Relaxed structures from a DFT study of atomic I adsorbed on Ir(111) precovered with 1.9 (MeCp) per nm²

They can include metastable forms and reference structures, such as a clean host or a free molecule. Learned potentials proposed many of the starting structures, and made any amorphous part.

A slab (C18H21IIr150), relaxed in rev-vdW-DF2 with the first 100 atoms held:
190
Lattice="13.643 0 0 -6.8215 11.8152 0 0 0 27.5" pbc="T T F"
Ir 1.364 0.788 6
Ir 4.093 0.788 6
Ir 6.821 0.788 6
Ir 9.55 0.788 6
Ir 12.279 0.788 6
Ir 0 3.151 6
Ir 2.729 3.151 6
Ir 5.457 3.151 6
Ir 8.186 3.151 6
Ir 10.914 3.151 6
Ir -1.364 5.514 6
Ir 1.364 5.514 6
Ir 4.093 5.514 6
Ir 6.822 5.514 6
Ir 9.55 5.514 6
Ir -2.729 7.877 6
Ir 0 7.877 6
Ir 2.729 7.877 6
Ir 5.457 7.877 6
Ir 8.186 7.877 6
Ir -4.093 10.24 6
Ir -1.364 10.24 6
Ir 1.364 10.24 6
Ir 4.093 10.24 6
Ir 6.822 10.24 6
Ir 0 0 8.228
Ir 2.729 0 8.228
Ir 5.457 0 8.228
Ir 8.186 0 8.228
Ir 10.914 0 8.228
Ir -1.364 2.363 8.228
Ir 1.364 2.363 8.228
Ir 4.093 2.363 8.228
Ir 6.822 2.363 8.228
Ir 9.55 2.363 8.228
Ir -2.729 4.726 8.228
Ir 0 4.726 8.228
Ir 2.729 4.726 8.228
Ir 5.457 4.726 8.228
Ir 8.186 4.726 8.228
Ir -4.093 7.089 8.228
Ir -1.364 7.089 8.228
Ir 1.364 7.089 8.228
Ir 4.093 7.089 8.228
Ir 6.821 7.089 8.228
Ir -5.457 9.452 8.228
Ir -2.729 9.452 8.228
Ir 0 9.452 8.228
Ir 2.729 9.452 8.228
Ir 5.457 9.452 8.228
Ir 0 1.575 10.456
Ir 2.729 1.575 10.456
Ir 5.457 1.575 10.456
Ir 8.186 1.575 10.456
Ir 10.914 1.575 10.456
Ir -1.364 3.938 10.456
Ir 1.364 3.938 10.456
Ir 4.093 3.938 10.456
Ir 6.822 3.938 10.456
Ir 9.55 3.938 10.456
Ir -2.729 6.301 10.456
Ir 0 6.301 10.456
Ir 2.729 6.301 10.456
Ir 5.457 6.301 10.456
Ir 8.186 6.301 10.456
Ir -4.093 8.665 10.456
Ir -1.364 8.665 10.456
Ir 1.364 8.665 10.456
Ir 4.093 8.665 10.456
Ir 6.821 8.665 10.456
Ir -5.457 11.027 10.456
Ir -2.729 11.027 10.456
Ir 0 11.027 10.456
Ir 2.729 11.027 10.456
Ir 5.457 11.027 10.456
Ir 1.364 0.788 12.684
Ir 4.093 0.788 12.684
Ir 6.821 0.788 12.684
Ir 9.55 0.788 12.684
Ir 12.279 0.788 12.684
Ir 0 3.151 12.684
Ir 2.729 3.151 12.684
Ir 5.457 3.151 12.684
Ir 8.186 3.151 12.684
Ir 10.914 3.151 12.684
Ir -1.364 5.514 12.684
Ir 1.364 5.514 12.684
Ir 4.093 5.514 12.684
Ir 6.822 5.514 12.684
Ir 9.55 5.514 12.684
Ir -2.729 7.877 12.684
Ir 0 7.877 12.684
Ir 2.729 7.877 12.684
Ir 5.457 7.877 12.684
Ir 8.186 7.877 12.684
Ir -4.093 10.24 12.684
Ir -1.364 10.24 12.684
Ir 1.364 10.24 12.684
Ir 4.093 10.24 12.684
Ir 6.822 10.24 12.684
Ir 0.003 0.007 14.894
Ir 2.73 0.017 14.911
Ir 5.457 0.006 14.878
Ir 8.19 0.027 14.903
Ir 10.918 0.023 14.902
Ir 1.366 2.365 14.91
Ir 4.075 2.358 14.906
Ir 6.835 2.358 14.912
Ir 9.549 2.362 14.911
Ir 12.276 2.35 14.929
Ir 0.016 4.73 14.94
Ir 2.719 4.713 14.904
Ir 5.454 4.737 14.918
Ir 8.188 4.727 14.912
Ir 10.909 4.716 14.896
Ir -1.366 7.085 14.899
Ir 1.365 7.083 14.89
Ir 4.114 7.074 14.905
Ir 6.816 7.09 14.908
Ir 9.539 7.082 14.894
Ir -2.72 9.441 14.917
Ir 0.003 9.448 14.891
Ir 2.719 9.446 14.919
Ir 5.476 9.446 14.906
Ir 8.167 9.45 14.914
Ir 4.102 3.945 17.05
Ir 6.786 3.916 17.036
Ir -1.373 3.968 17.039
Ir 4.074 8.68 17.044
Ir 2.739 11.005 17.042
Ir 5.457 1.548 17.061
Ir 0 1.554 17.133
Ir 9.552 3.957 17.133
Ir -2.752 6.301 17.064
Ir -0.004 6.273 17.094
Ir 2.735 6.304 17.058
Ir 8.201 6.307 17.132
Ir -4.078 8.676 17.053
Ir -1.415 8.697 17.112
Ir 1.407 8.694 17.1
Ir -5.454 11.014 17.058
Ir -2.716 11.028 17.07
Ir -0.021 11.042 17.057
Ir 5.464 11.034 17.057
Ir 2.759 1.548 17.312
Ir 8.144 1.561 17.308
Ir 10.919 1.562 17.283
Ir 1.371 3.954 17.286
Ir 5.439 6.291 17.287
Ir 6.819 8.703 17.306
C 0.469 1.855 19.188
C 9.534 3.402 19.183
C 7.718 6.571 19.183
C 10.272 1.125 19.325
C 1.838 1.265 19.287
C 8.35 2.494 19.281
C 10.716 2.491 19.265
C 0.69 3.337 19.271
C 2.102 3.608 19.326
C 6.335 6.003 19.272
C 5.378 7.076 19.325
I 0.002 7.873 19.341
C 7.526 8.05 19.281
C 8.774 1.117 19.37
C 2.835 2.303 19.375
C 6.125 8.375 19.368
H 1.997 0.262 19.69
H 7.401 2.836 19.702
H 11.662 2.841 19.676
H -0.061 4.017 19.68
H 6.15 5.01 19.683
H 8.31 8.694 19.689
H 10.844 0.315 19.783
H -0.304 1.415 19.832
H 4.859 2.9 19.85
H 9.549 4.292 19.825
H 2.53 4.506 19.775
H 8.493 6.129 19.821
H 4.388 6.991 19.779
H 4.548 9.767 19.876
H 1.542 10.868 19.877
H 6.966 0.141 20.043
H 6.199 10.427 20.041
H 4.53 1.165 20.078
C 8.055 0.067 20.173
C 4.1 2.173 20.177
C 5.581 9.526 20.172
H 8.292 0.202 21.245
H 3.879 2.358 21.245
H 5.579 9.255 21.245

A slab (C18H21IIr150), relaxed in rev-vdW-DF2 with the first 100 atoms held:
190
Lattice="13.643 0 0 -6.8215 11.8152 0 0 0 27.5" pbc="T T F"
Ir 1.364 0.788 6
Ir 4.093 0.788 6
Ir 6.821 0.788 6
Ir 9.55 0.788 6
Ir 12.279 0.788 6
Ir 0 3.151 6
Ir 2.729 3.151 6
Ir 5.457 3.151 6
Ir 8.186 3.151 6
Ir 10.914 3.151 6
Ir -1.364 5.514 6
Ir 1.364 5.514 6
Ir 4.093 5.514 6
Ir 6.822 5.514 6
Ir 9.55 5.514 6
Ir -2.729 7.877 6
Ir 0 7.877 6
Ir 2.729 7.877 6
Ir 5.457 7.877 6
Ir 8.186 7.877 6
Ir -4.093 10.24 6
Ir -1.364 10.24 6
Ir 1.364 10.24 6
Ir 4.093 10.24 6
Ir 6.822 10.24 6
Ir 0 0 8.228
Ir 2.729 0 8.228
Ir 5.457 0 8.228
Ir 8.186 0 8.228
Ir 10.914 0 8.228
Ir -1.364 2.363 8.228
Ir 1.364 2.363 8.228
Ir 4.093 2.363 8.228
Ir 6.822 2.363 8.228
Ir 9.55 2.363 8.228
Ir -2.729 4.726 8.228
Ir 0 4.726 8.228
Ir 2.729 4.726 8.228
Ir 5.457 4.726 8.228
Ir 8.186 4.726 8.228
Ir -4.093 7.089 8.228
Ir -1.364 7.089 8.228
Ir 1.364 7.089 8.228
Ir 4.093 7.089 8.228
Ir 6.821 7.089 8.228
Ir -5.457 9.452 8.228
Ir -2.729 9.452 8.228
Ir 0 9.452 8.228
Ir 2.729 9.452 8.228
Ir 5.457 9.452 8.228
Ir 0 1.575 10.456
Ir 2.729 1.575 10.456
Ir 5.457 1.575 10.456
Ir 8.186 1.575 10.456
Ir 10.914 1.575 10.456
Ir -1.364 3.938 10.456
Ir 1.364 3.938 10.456
Ir 4.093 3.938 10.456
Ir 6.822 3.938 10.456
Ir 9.55 3.938 10.456
Ir -2.729 6.301 10.456
Ir 0 6.301 10.456
Ir 2.729 6.301 10.456
Ir 5.457 6.301 10.456
Ir 8.186 6.301 10.456
Ir -4.093 8.665 10.456
Ir -1.364 8.665 10.456
Ir 1.364 8.665 10.456
Ir 4.093 8.665 10.456
Ir 6.821 8.665 10.456
Ir -5.457 11.027 10.456
Ir -2.729 11.027 10.456
Ir 0 11.027 10.456
Ir 2.729 11.027 10.456
Ir 5.457 11.027 10.456
Ir 1.364 0.788 12.684
Ir 4.093 0.788 12.684
Ir 6.821 0.788 12.684
Ir 9.55 0.788 12.684
Ir 12.279 0.788 12.684
Ir 0 3.151 12.684
Ir 2.729 3.151 12.684
Ir 5.457 3.151 12.684
Ir 8.186 3.151 12.684
Ir 10.914 3.151 12.684
Ir -1.364 5.514 12.684
Ir 1.364 5.514 12.684
Ir 4.093 5.514 12.684
Ir 6.822 5.514 12.684
Ir 9.55 5.514 12.684
Ir -2.729 7.877 12.684
Ir 0 7.877 12.684
Ir 2.729 7.877 12.684
Ir 5.457 7.877 12.684
Ir 8.186 7.877 12.684
Ir -4.093 10.24 12.684
Ir -1.364 10.24 12.684
Ir 1.364 10.24 12.684
Ir 4.093 10.24 12.684
Ir 6.822 10.24 12.684
Ir 2.727 0.001 14.891
Ir 10.907 0.003 14.908
Ir 1.372 2.363 14.9
Ir 4.082 2.377 14.92
Ir 6.822 2.373 14.896
Ir 9.568 2.352 14.906
Ir 12.264 2.362 14.908
Ir -2.732 4.74 14.909
Ir -0.002 4.738 14.9
Ir 2.743 4.723 14.901
Ir 5.455 4.731 14.909
Ir 8.18 4.722 14.899
Ir -4.082 7.079 14.904
Ir -1.369 7.09 14.909
Ir 1.358 7.087 14.903
Ir 4.104 7.085 14.907
Ir 6.803 7.084 14.911
Ir -0.011 9.446 14.906
Ir -5.458 9.459 14.903
Ir -2.712 9.45 14.916
Ir 2.721 9.465 14.914
Ir 5.45 9.455 14.892
Ir -1.367 11.809 14.901
Ir 1.385 11.804 14.91
Ir 6.817 11.809 14.91
Ir 0.006 1.615 17.043
Ir 5.484 1.553 17.044
Ir 8.163 1.592 17.044
Ir 2.705 6.315 17.042
Ir 8.196 6.307 17.048
Ir -4.126 8.661 17.035
Ir 2.708 1.601 17.109
Ir -1.361 3.925 17.055
Ir 1.352 3.94 17.061
Ir 9.539 3.942 17.065
Ir 1.376 8.667 17.058
Ir 4.086 8.656 17.05
Ir 6.821 8.674 17.069
Ir -5.477 11.003 17.111
Ir -2.702 11.036 17.098
Ir -0.008 11.04 17.067
Ir 5.467 11.017 17.12
Ir 6.849 3.931 17.157
Ir 0.026 6.283 17.163
Ir 10.91 1.596 17.285
Ir 4.084 3.93 17.264
Ir -2.753 6.282 17.273
Ir 5.459 6.338 17.275
Ir -1.357 8.684 17.277
Ir 2.704 11.01 17.314
C 6.361 4.248 19.212
C -0.487 6.552 19.215
C 5.041 11.301 19.178
C 11.645 0.962 19.265
C 10.234 1.238 19.329
C 4.979 3.657 19.255
C 3.991 4.7 19.306
C 6.121 5.733 19.258
C -1.887 6 19.258
C 4.709 6.006 19.308
C -2.844 7.074 19.31
C -0.687 8.04 19.262
C -2.088 8.357 19.312
C 3.675 10.711 19.281
I 2.658 0.041 19.391
C 2.676 11.746 19.378
H 12.414 1.63 19.659
H 4.817 2.654 19.657
H -2.073 5.006 19.672
H 6.877 6.402 19.676
H 0.091 8.683 19.679
H 3.519 9.706 19.683
H 7.421 0.407 19.822
H 9.811 2.133 19.79
H 3.003 4.585 19.751
H 4.271 6.901 19.751
H -3.837 6.995 19.753
H -2.498 9.263 19.759
H 5.838 10.862 19.79
H 7.468 2.622 20.116
H 8.349 4.169 20.067
H 0.605 4.889 20.071
H 1.484 6.44 20.098
C 7.359 3.711 20.219
C 0.494 5.975 20.216
H 1.08 10.555 20.2
C 1.424 11.599 20.201
H 8.454 0.078 21.246
H 7.024 3.931 21.251
H 0.144 6.156 21.25

A slab (C18H21IIr150), relaxed in rev-vdW-DF2 with the first 100 atoms held:
190
Lattice="13.643 0 0 -6.8215 11.8152 0 0 0 27.5" pbc="T T F"
Ir 1.364 0.788 6
Ir 4.093 0.788 6
Ir 6.821 0.788 6
Ir 9.55 0.788 6
Ir 12.279 0.788 6
Ir 0 3.151 6
Ir 2.729 3.151 6
Ir 5.457 3.151 6
Ir 8.186 3.151 6
Ir 10.914 3.151 6
Ir -1.364 5.514 6
Ir 1.364 5.514 6
Ir 4.093 5.514 6
Ir 6.822 5.514 6
Ir 9.55 5.514 6
Ir -2.729 7.877 6
Ir 0 7.877 6
Ir 2.729 7.877 6
Ir 5.457 7.877 6
Ir 8.186 7.877 6
Ir -4.093 10.24 6
Ir -1.364 10.24 6
Ir 1.364 10.24 6
Ir 4.093 10.24 6
Ir 6.822 10.24 6
Ir 0 0 8.228
Ir 2.729 0 8.228
Ir 5.457 0 8.228
Ir 8.186 0 8.228
Ir 10.914 0 8.228
Ir -1.364 2.363 8.228
Ir 1.364 2.363 8.228
Ir 4.093 2.363 8.228
Ir 6.822 2.363 8.228
Ir 9.55 2.363 8.228
Ir -2.729 4.726 8.228
Ir 0 4.726 8.228
Ir 2.729 4.726 8.228
Ir 5.457 4.726 8.228
Ir 8.186 4.726 8.228
Ir -4.093 7.089 8.228
Ir -1.364 7.089 8.228
Ir 1.364 7.089 8.228
Ir 4.093 7.089 8.228
Ir 6.821 7.089 8.228
Ir -5.457 9.452 8.228
Ir -2.729 9.452 8.228
Ir 0 9.452 8.228
Ir 2.729 9.452 8.228
Ir 5.457 9.452 8.228
Ir 0 1.575 10.456
Ir 2.729 1.575 10.456
Ir 5.457 1.575 10.456
Ir 8.186 1.575 10.456
Ir 10.914 1.575 10.456
Ir -1.364 3.938 10.456
Ir 1.364 3.938 10.456
Ir 4.093 3.938 10.456
Ir 6.822 3.938 10.456
Ir 9.55 3.938 10.456
Ir -2.729 6.301 10.456
Ir 0 6.301 10.456
Ir 2.729 6.301 10.456
Ir 5.457 6.301 10.456
Ir 8.186 6.301 10.456
Ir -4.093 8.665 10.456
Ir -1.364 8.665 10.456
Ir 1.364 8.665 10.456
Ir 4.093 8.665 10.456
Ir 6.821 8.665 10.456
Ir -5.457 11.027 10.456
Ir -2.729 11.027 10.456
Ir 0 11.027 10.456
Ir 2.729 11.027 10.456
Ir 5.457 11.027 10.456
Ir 1.364 0.788 12.684
Ir 4.093 0.788 12.684
Ir 6.821 0.788 12.684
Ir 9.55 0.788 12.684
Ir 12.279 0.788 12.684
Ir 0 3.151 12.684
Ir 2.729 3.151 12.684
Ir 5.457 3.151 12.684
Ir 8.186 3.151 12.684
Ir 10.914 3.151 12.684
Ir -1.364 5.514 12.684
Ir 1.364 5.514 12.684
Ir 4.093 5.514 12.684
Ir 6.822 5.514 12.684
Ir 9.55 5.514 12.684
Ir -2.729 7.877 12.684
Ir 0 7.877 12.684
Ir 2.729 7.877 12.684
Ir 5.457 7.877 12.684
Ir 8.186 7.877 12.684
Ir -4.093 10.24 12.684
Ir -1.364 10.24 12.684
Ir 1.364 10.24 12.684
Ir 4.093 10.24 12.684
Ir 6.822 10.24 12.684
Ir 0.002 0.006 14.895
Ir 2.73 0.018 14.91
Ir 5.458 0.007 14.878
Ir 8.191 0.027 14.904
Ir 10.918 0.023 14.903
Ir 1.366 2.365 14.909
Ir 4.075 2.358 14.908
Ir 6.834 2.359 14.914
Ir 9.549 2.363 14.911
Ir 12.275 2.351 14.928
Ir 0.016 4.73 14.939
Ir 2.719 4.712 14.904
Ir 5.455 4.739 14.92
Ir 8.187 4.726 14.911
Ir 10.909 4.715 14.896
Ir -1.365 7.085 14.898
Ir 1.366 7.083 14.89
Ir 4.117 7.073 14.91
Ir 6.817 7.091 14.909
Ir 9.54 7.081 14.894
Ir -2.719 9.441 14.916
Ir 0.003 9.449 14.889
Ir 2.719 9.446 14.919
Ir 5.475 9.447 14.904
Ir 8.17 9.452 14.911
Ir 6.785 3.921 17.04
Ir -1.374 3.967 17.039
Ir -4.074 8.678 17.05
Ir 4.076 8.684 17.045
Ir 2.738 11.005 17.043
Ir 5.456 1.548 17.062
Ir -0.001 1.551 17.127
Ir 4.103 3.949 17.053
Ir 9.553 3.956 17.134
Ir -2.751 6.3 17.063
Ir -0.003 6.273 17.095
Ir 2.734 6.301 17.057
Ir 8.201 6.305 17.129
Ir -1.413 8.698 17.111
Ir 1.407 8.693 17.098
Ir -5.453 11.016 17.055
Ir -2.715 11.028 17.07
Ir -0.021 11.042 17.057
Ir 5.463 11.032 17.061
Ir 2.76 1.55 17.311
Ir 8.143 1.562 17.306
Ir 10.918 1.562 17.282
Ir 1.369 3.951 17.287
Ir 5.434 6.293 17.323
Ir 6.824 8.699 17.276
C 0.46 1.834 19.183
C 9.533 3.399 19.183
C 7.745 6.598 19.181
C 10.267 1.12 19.323
C 1.831 1.252 19.284
C 8.348 2.492 19.28
C 10.714 2.485 19.265
C 0.67 3.316 19.268
C 2.079 3.594 19.327
C 6.363 6.037 19.293
I -0.01 7.873 19.342
C 7.56 8.08 19.26
C 6.157 8.389 19.321
C 8.77 1.115 19.369
C 2.822 2.294 19.376
C 5.393 7.101 19.378
H 8.347 8.733 19.643
H 1.994 0.248 19.684
H 7.399 2.837 19.699
H 11.66 2.831 19.679
H -0.084 3.993 19.674
H 6.185 5.051 19.728
H 10.837 0.305 19.776
H -0.313 1.386 19.821
H 9.549 4.287 19.826
H 2.494 4.489 19.79
H 8.527 6.162 19.815
H 5.748 9.295 19.772
H 4.842 2.908 19.851
H 3.391 7.77 19.878
H 1.538 10.866 19.878
H 6.959 0.137 20.035
H 4.525 1.17 20.081
C 8.048 0.066 20.17
C 4.088 2.174 20.179
H 3.684 6.035 20.151
C 4.139 7.032 20.206
H 8.279 0.203 21.243
H 3.865 2.359 21.247
H 4.389 7.24 21.263

A slab (C18H21IIr150), relaxed in rev-vdW-DF2 with the first 100 atoms held:
190
Lattice="13.643 0 0 -6.8215 11.8152 0 0 0 27.5" pbc="T T F"
Ir 1.364 0.788 6
Ir 4.093 0.788 6
Ir 6.821 0.788 6
Ir 9.55 0.788 6
Ir 12.279 0.788 6
Ir 0 3.151 6
Ir 2.729 3.151 6
Ir 5.457 3.151 6
Ir 8.186 3.151 6
Ir 10.914 3.151 6
Ir -1.364 5.514 6
Ir 1.364 5.514 6
Ir 4.093 5.514 6
Ir 6.822 5.514 6
Ir 9.55 5.514 6
Ir -2.729 7.877 6
Ir 0 7.877 6
Ir 2.729 7.877 6
Ir 5.457 7.877 6
Ir 8.186 7.877 6
Ir -4.093 10.24 6
Ir -1.364 10.24 6
Ir 1.364 10.24 6
Ir 4.093 10.24 6
Ir 6.822 10.24 6
Ir 0 0 8.228
Ir 2.729 0 8.228
Ir 5.457 0 8.228
Ir 8.186 0 8.228
Ir 10.914 0 8.228
Ir -1.364 2.363 8.228
Ir 1.364 2.363 8.228
Ir 4.093 2.363 8.228
Ir 6.822 2.363 8.228
Ir 9.55 2.363 8.228
Ir -2.729 4.726 8.228
Ir 0 4.726 8.228
Ir 2.729 4.726 8.228
Ir 5.457 4.726 8.228
Ir 8.186 4.726 8.228
Ir -4.093 7.089 8.228
Ir -1.364 7.089 8.228
Ir 1.364 7.089 8.228
Ir 4.093 7.089 8.228
Ir 6.821 7.089 8.228
Ir -5.457 9.452 8.228
Ir -2.729 9.452 8.228
Ir 0 9.452 8.228
Ir 2.729 9.452 8.228
Ir 5.457 9.452 8.228
Ir 0 1.575 10.456
Ir 2.729 1.575 10.456
Ir 5.457 1.575 10.456
Ir 8.186 1.575 10.456
Ir 10.914 1.575 10.456
Ir -1.364 3.938 10.456
Ir 1.364 3.938 10.456
Ir 4.093 3.938 10.456
Ir 6.822 3.938 10.456
Ir 9.55 3.938 10.456
Ir -2.729 6.301 10.456
Ir 0 6.301 10.456
Ir 2.729 6.301 10.456
Ir 5.457 6.301 10.456
Ir 8.186 6.301 10.456
Ir -4.093 8.665 10.456
Ir -1.364 8.665 10.456
Ir 1.364 8.665 10.456
Ir 4.093 8.665 10.456
Ir 6.821 8.665 10.456
Ir -5.457 11.027 10.456
Ir -2.729 11.027 10.456
Ir 0 11.027 10.456
Ir 2.729 11.027 10.456
Ir 5.457 11.027 10.456
Ir 1.364 0.788 12.684
Ir 4.093 0.788 12.684
Ir 6.821 0.788 12.684
Ir 9.55 0.788 12.684
Ir 12.279 0.788 12.684
Ir 0 3.151 12.684
Ir 2.729 3.151 12.684
Ir 5.457 3.151 12.684
Ir 8.186 3.151 12.684
Ir 10.914 3.151 12.684
Ir -1.364 5.514 12.684
Ir 1.364 5.514 12.684
Ir 4.093 5.514 12.684
Ir 6.822 5.514 12.684
Ir 9.55 5.514 12.684
Ir -2.729 7.877 12.684
Ir 0 7.877 12.684
Ir 2.729 7.877 12.684
Ir 5.457 7.877 12.684
Ir 8.186 7.877 12.684
Ir -4.093 10.24 12.684
Ir -1.364 10.24 12.684
Ir 1.364 10.24 12.684
Ir 4.093 10.24 12.684
Ir 6.822 10.24 12.684
Ir 1.367 2.371 14.903
Ir 4.102 2.363 14.895
Ir 6.826 2.376 14.914
Ir 9.551 2.358 14.891
Ir 12.275 2.363 14.911
Ir -2.723 4.721 14.9
Ir -0.001 4.726 14.889
Ir 2.732 4.718 14.91
Ir 5.462 4.727 14.906
Ir 8.165 4.716 14.905
Ir -4.092 7.095 14.896
Ir -1.352 7.106 14.922
Ir 1.358 7.089 14.901
Ir 4.111 7.091 14.914
Ir 6.807 7.08 14.902
Ir -0.015 9.448 14.905
Ir -5.452 9.451 14.895
Ir -2.726 9.456 14.907
Ir 2.73 9.472 14.906
Ir 5.457 9.473 14.909
Ir -4.074 11.812 14.912
Ir -1.378 11.809 14.912
Ir 1.372 11.801 14.919
Ir 4.093 11.812 14.905
Ir 6.812 11.803 14.909
Ir 0.038 1.569 17.046
Ir -2.755 6.275 17.043
Ir 2.722 6.335 17.044
Ir 8.204 6.313 17.044
Ir 4.088 8.653 17.05
Ir 0.009 11.035 17.05
Ir 2.73 1.582 17.07
Ir 5.457 1.562 17.056
Ir 8.172 1.583 17.052
Ir 10.904 1.595 17.121
Ir -1.394 3.938 17.112
Ir 1.382 3.918 17.114
Ir 4.083 3.93 17.125
Ir 9.555 3.936 17.057
Ir 0.019 6.326 17.105
Ir -4.12 8.649 17.13
Ir 1.364 8.658 17.063
Ir 6.832 8.671 17.056
Ir -5.474 11.037 17.051
Ir 6.844 3.914 17.303
Ir 5.459 6.326 17.283
Ir -1.355 8.657 17.304
Ir 2.708 11.02 17.292
Ir 5.487 11.023 17.3
Ir -2.737 11.052 17.289
C 10.894 1.082 19.178
C 4.531 4.216 19.181
C -3.666 8.935 19.181
C 9.732 0.144 19.275
C 12.099 0.208 19.271
C 5.894 3.617 19.28
C 4.758 5.693 19.268
C 6.173 5.955 19.321
C -2.292 8.357 19.278
C -3.463 10.416 19.268
C 3.394 10.605 19.33
C -2.056 10.704 19.335
C 6.899 4.646 19.368
I -0.004 4.693 19.388
C -1.308 9.406 19.377
C 4.892 10.637 19.367
H 8.771 0.466 19.681
H 13.047 0.587 19.662
H 6.045 2.61 19.678
H 3.996 6.361 19.676
H -2.124 7.354 19.679
H -4.237 11.08 19.659
H 10.876 1.99 19.795
H 3.734 3.783 19.799
H 6.618 6.841 19.777
H -4.446 8.491 19.814
H 2.854 9.775 19.788
H -1.637 11.602 19.793
H 8.927 5.239 19.856
H 5.323 8.6 19.923
H 0.659 10.094 19.926
H 0.447 8.327 20.038
H 6.721 9.7 20.04
H 8.592 3.505 20.074
C 8.163 4.513 20.175
C -0.049 9.296 20.192
C 5.634 9.62 20.189
H 7.936 4.692 21.243
H -0.298 9.399 21.265
H 5.414 9.78 21.262
